At the ωB97M-V/SMD//B3LYP-D4 level, the breaking of the Mo-O bond in a cluster model of MoO₃, MoO₂(OH)-OMoO₂OH, on reaction with H₃PO₄ in the aqueous phase (4 additional explicit water molecules, 1 M etchant, pathway in which the metal first binds the incoming group) (remark: this method missed its lab check; includes the metal's uptake of water; the metal may hold too few waters; forms with a further bridge, which can be much lower, were left out) shows a relative electronic energy of the pre-reactive complex (separated reactants set to zero) of -71.0 kJ mol⁻¹, an electronic energy of transition state 1 (molybdenum–oxygen bond formation) referenced to the infinitely separated reactants of -69.2 kJ mol⁻¹, an electronic energy of INT1 (scissile bond intact, new group other than water bound to the metal) relative to the isolated reactants of -98.8 kJ mol⁻¹, a TS2 electronic energy (H transfer, vs. free reactants) of -57.5 kJ mol⁻¹, an IM2 electronic energy vs. isolated reactants (non-water ligand added to metal, target bond unbroken) of -74.8 kJ mol⁻¹ and an electronic energy of the third saddle point (Mo-O breaking) relative to the separated-reactant limit of -48.0 kJ mol⁻¹. According to r2SCAN+rVV10, the etch step Br2(g) → Br (on 1 O) + Br (on 2 Zr), with the surface's O-Zr and Zr-O formed, and O-Zr and Zr-O parted (Br2 breaking its Br-Br bond) on bare (001) surface of monoclinic ZrO₂ (1.07 nm^2 surface supercell) (remark: not checked against measurements; a higher saddle may lie on the way; the saddle covers only a later part of the step; the saddle may be that of another motion; the surface is metastable, as it has a lower form) has an activation barrier from the start of the path of 0.46 eV and a transition-state energy vs. reactants at infinite separation of -1.41 eV. At the PBEsol on r2SCAN geometries level, Sc diffusing by the vacancy mechanism in AlOs (Pm-3m, no. 221) (at an Al lattice site with a paired Al vacancy, rich limits bounded by the pure elements or by spontaneously forming vacancies, no competing compounds included) (remark: the same calculation in r2SCAN missed its lab check; an upper bound; diffusion in real samples may be far faster) shows a diffusion activation energy at the equilibrium vacancy concentration under Os-rich conditions of 6.13 eV and a diffusion activation energy at the equilibrium vacancy concentration under Al-rich conditions of 6.84 eV. At the DFT (PBEsol) level, the band of the Si-O stretch of OH bonded to Si (2 modes per cell) at the reacting site before the step O-H* + (O)2Hf(NEtMe)2* → (O)3Hf(NEtMe)* + HNEtMe (earlier: Hf(NEtMe)4 binds at O-H and loses NEtMe as HNEtMe, then the grafted group loses NEtMe as HNEtMe to another O-H) on amorphous SiO₂ surface model (OH coverage = 4.1 nm⁻²) (supercell cross-section 1.5 nm²) (remark: not checked against measurements; one small patch, and a learned potential made the glass; rough, from few k-points) shows an infrared intensity per cell, sum of the two in-plane polarizations of 380 km/mol. At the HSE06 hybrid DFT level, the vacancy–B complex (Vac_Ga–B_Ga) in GaAs (charge -2, spin 1/2, about Cs symmetry, nucleus: As with 1 B at 2.16 Å and 3 Ga at 2.49 Å, 3.48 Å from the atom with the most spin) (remark: the isotropic part lacks core polarization; in a test radical the isotropic part was over 25% off the all-electron value) shows an arsenic-75 hyperfine tensor eigenvalue with the smallest absolute value of 53.4 MHz, a ⁷⁵As hyperfine principal component A_2 (ordered by magnitude) of 56.3 MHz and a largest-magnitude principal value of the ⁷⁵As hyperfine tensor of 101 MHz. At the harmonic transition-state theory on rev-vdW-DF2 level, the splitting of CH₃OH* into CH₃* and OH* on the silicon-terminated (021) face of ZrSi₂ (c the shortest axis, b the longest) (remark: this method missed its lab check on barriers; a lower path, on which other bonds change too, may exist) shows a 200 °C forward rate constant, log10(k/s⁻¹) of 0.1, a 300 °C forward rate constant, log10(k/s⁻¹) of 2.5, a 400 °C forward rate constant, log10(k/s⁻¹) of 4.2, a log10 of the reverse rate coefficient in s⁻¹ per surface site at 300 °C, for unit coverages of the reacting species of -17.2 and a log₁₀ of the surface reaction probability per collision from the gas phase at 300 °C of -7.6. According to r2SCAN meta-GGA, the vacancy–Mg complex (Vac_Ga–Mg_Ga) in β-Ga₂O₃ (C2/m, no. 12) (on the 4-fold O-coordinated Ga site (mean Ga–O 1.84 Å) and the 6-fold O-coordinated Ga site (mean Ga–O 2.00 Å), magnetic moment 1 μB in the +1 charge state and 2 μB in the 0 state, metastable configuration for charges +1 and 0) (remark: the same atoms are lower as another defect; may be a broken-symmetry spin state; one charge is never the lowest (negative U); the pair isn't bound at some charges; such energies were too low in their lab check) has a vertical luminescence energy for conduction-band electron capture, initial defect charge +1 of 1.87 eV. At the DFT (PBEsol) level, a perovskite BaZrO₃ supercell of 8 formula units with 1 Zr replaced by Ga and another 1 by Ta (lowest-energy config. found, stress = 0, SG P4/m, pseudocubic a ≤ b ≤ c) (remark: the same calculation in r2SCAN+rVV10 missed its lab check) shows a soft TO mode frequency for E ∥ a of 107 cm-1, a frequency of the b-polarised soft phonon of 107 cm-1, a soft-mode frequency along the c axis of 116 cm-1, a fraction of the a-axis ionic permittivity due to the soft mode of 0.11, a fractional soft-mode contribution to ε_ion along b of 0.11 and a fractional soft-mode contribution to ε_ion along c of 0.56. At the ωB97M-V/SMD//B3LYP-D4 level, the second transition state in the aqueous cleavage of the Ge-Ge bond of GeH2(GeH3)-GeH3 (a cluster model of germanium) by water (6 further explicit waters, in pure water, direct path with no adduct; at this point: H transfer) shows a partial charge on the central Ge from IAO population analysis of 0.67 e and an IAO-derived partial atomic charge on the Ge being displaced of -0.19 e. According to LAK with a full core hole on r2SCAN geometries, an O atom (neighbours Zn at 1.96 Å (which has 4 O), Zn at 1.98 Å (4 O), Zn at 1.99 Å (4 O), In at 2.09 Å (5 O)) in amorphous oxide of In and Zn in the atomic ratio 1:2 (non-defective cell, melt-quench realization 4, spectrum broadened by 1 eV, photon energies calibrated using the experimental ZnO peak) (remark: not checked against measurements; a learned potential made the glass) has a maximum cross-section σ_max of the 1st of 3 O K-edge absorption peaks of 0.83 Mb, a σ_peak (O K-edge, 2nd of 3 peaks) of 0.94 Mb and an O K-edge absorption cross section at the 3rd of 3 peaks of 0.75 Mb. According to r2SCAN meta-GGA, Mo at the coincidence heterointerface of Cu(111) on Si-terminated 3C-SiC(111) (interfacial solute density of one atom per 0.72 nm², 13:9 surface cells in coincidence at 13.9°, SiC side strained by -1.4% and -1.4%) (remark: not checked against measurements; an idealized interface, with no sites tried inside the SiC) has a minimum segregation energy over all sites, relative to a substitutional site in bulk Cu (negative if bound) of -1.28 eV. According to HSE06 hybrid DFT, the Si–Mo complex (Si_In–Mo_In) in c-In₂O₃ (charge +2, spin 1, on the In site with 6 O at a mean 2.19 Å and the In site with 6 O at a mean 2.19 Å, about C1 symmetry, nucleus: In with 6 O at 2.15 to 2.37 Å, 3.3 Å from the atom with the most spin) has a quadrupolar coupling constant C_Q of ¹¹⁵In of 206 MHz, an asymmetry parameter η of 0.72, a site spin magnetisation (Voronoi-cell integration) of 0.012 electrons, a s-orbital spin population in the atom's PAW sphere of 0.011 electrons, a p-orbital spin population in the atom's PAW sphere of 0.003 electrons and a d-orbital spin population in the atom's PAW sphere of 0.001 electrons. At the r2SCAN meta-GGA level, an O atom (bonded to 2 In, 1 Ga and 1 Zn; 2.93 Å from the defect) at an O vacancy (charge +2; the missing O was bonded to 1 In, 1 Ga and 1 Zn; nearest metals Ga at 2.4 Å, In at 2.5 Å, Zn at 2.6 Å, Ga at 2.8 Å and Zn at 3.3 Å) in low-density amorphous InGaZnO₄ (5.24 g/cm³) (remark: such values missed their lab check; a learned potential made the glass) shows a ¹⁷O quadrupole coupling constant (C_Q) of 3.01 MHz and an electric field gradient asymmetry parameter of 0.38. At the rev-vdW-DF2 on r2SCAN+rVV10 geometries level, one Re atom on free-standing monolayer 1H-WSe2 with two neighbouring Se vacancies in the upper face (remark: the same calculation in r2SCAN+rVV10 missed its lab check) shows a −ΔE_ads at the most stable site, relative to the free atom of 5.12 eV, an energy at the top of the pass-through barrier, relative to the atom far from the sheet of -3.74 eV, a relative energy of the deepest site (zero: adatom on pristine sheet) of -4.17 eV and an energy relative to an adatom on the pristine sheet at the transition state for passing through of -2.79 eV. According to PBE0-D3(BJ) on r2SCAN+rVV10 geometries, the reaction Si-N + H2 → Si-H + H-N of one molecule with one Si-N bond in amorphous Si₄O₅N₂ network (lowest identified by screening such bonds) (remark: the same calculation in r2SCAN+rVV10 missed its lab check on reaction energies; a learned potential made the glass) has an energy of the product minus that of the free molecule plus the empty glass of -1.71 eV. At the PBEsol ΔSCF on r2SCAN+rVV10 geometries level, a Cl atom (bonded to Zr, and to W of the surface; one of 3 alike) of intact adsorbed ZrCl4 on pristine tungsten (110) substrate (surface concentration Γ = 0.88 nm⁻²) (remark: not checked against measurements; partly dissociated, with a bond stretched by over 18%) shows a ΔBE(Cl 2p3/2) vs. Cl bonded to Zr in ZrCl₄(g) (adsorbate-free surface work function Φ added) of -2.11 eV. According to r2SCAN + harmonic transition-state theory, an O vacancy near the SiO₂/Si₀.₇₅Ge₀.₂₅(001) interface, with Si₀.₇₅Ge₀.₂₅ strained to Si (2.0 Å into the amorphous SiO2 from interface 1, total charge +1, reaction: among the atoms of Si-H-Si, a step that breaks Si-H and forms Si-Si and O-H) (remark: one path at one site in one model; a more direct path may be much lower; only H's modes are counted; no tunnelling; not checked against measurements) has a forward-rate isotope ratio, H over D, at T = 125 °C of 1.9 and a forward-rate isotope ratio, H over D, at T = 400 °C of 1.6. At the B2GP-PLYP-D3(BJ)//ωB97X-D3(BJ) level, the gas-phase dissociative electron attachment e⁻ + Co(CO)2(NO)(PMe3) → Co(CO)2(PMe3)⁻ + NO (remark: not checked against measurements; the double hybrid and the other functionals disagree) shows a 0 K thermochemical limit for the reaction of -2.23 eV. At the HSE06 on r2SCAN geometries level, an O atom (bonded to 2 In, 1 Ga and 1 Zn; 2.94 Å from the defect) at an O vacancy (charge +2; the missing O was bonded to 1 Ga and 3 Zn; nearest metals Zn at 2.2 Å, Zn at 2.3 Å, Zn at 2.3 Å, Ga at 2.7 Å and Zn at 3.2 Å) in amorphous In-Ga-Zn-O (In:Ga:Zn = 1:1:2) (remark: such values missed their lab check; a learned potential made the glass) shows a ¹⁷O quadrupole coupling constant (C_Q) of -3.40 MHz. According to PBEsol on HSE06 geometries, Cu on Zn's site next to Sn on Zn's site in wurtzite ZnO (P63mc) (charge +2, spin 1/2, about C1 symmetry, nucleus: O with 4 Zn at 1.96 to 1.98 Å, 4.88 Å from the atom with the most spin) has a ¹⁷O isotropic hyperfine coupling constant of -1.94 MHz, a ¹⁷O dipolar hyperfine coupling T (A∥ = a_iso + 2T) of -2.02 MHz, a ¹⁷O NQCC of -0.42 MHz and a site spin magnetisation (Voronoi-cell integration) of 0.012 electrons. At the DFT (PBEsol) level, tungsten at the coincidence interface joining Ru(0001) to β-Si₃N₄(0001) (interfacial solute density of one atom per 1.58 nm², 25:3 surface cells in coincidence at 30°, Si₃N₄ side strained by 2.6% and 2.6%) (remark: the same calculation in r2SCAN missed its lab check; an idealized interface, with no sites tried inside the Si3N4; the fracture surfaces are metastable; includes a transfer of charge that parted faces wouldn't have) shows a Rice-Wang change in work of separation per solute atom, solute on the Si₃N₄ fracture surface (negative if embrittling) of 2.63 eV. At the RPBE+D4 level, volume diffusion of thorium in iridium (remark: the same calculation in r2SCAN missed its lab check) shows a migration barrier of the Th_Ir–V_Ir complex of 2.75 eV. According to r2SCAN on HSE06 geometries, the F–S complex (Fᵢ–S_C) in 4H-SiC (P6₃mc, no. 186) (4H polytype, charge 0, spin 1/2, on the hexagonal site of C, about Cs symmetry, nucleus: S with 4 Si at 2.16 to 2.25 Å and 1 F at 2.26 Å, part of the defect, 2.16 Å from the atom with the most spin) (remark: probably depends on the cell's size; the isotropic part lacks core polarization) has an isotropic ³³S hyperfine constant of 49.5 MHz and a dipolar part T of the ³³S hyperfine tensor (A∥ = A_iso + 2T) of 2.02 MHz. At the rev-vdW-DF2 level, an ordered monolayer of the amine C4H11N (R-NH2 → RNH2*, R = butyl) on bare AlN(10-10) (4.32 molecules per nm², 2 per cell) (remark: this kind of calculation missed its lab check; such tilts were far too large; protons moved, so the layer isn't quite the equation's product) shows an avg. tail tilt vs. surface normal of 36.5 °.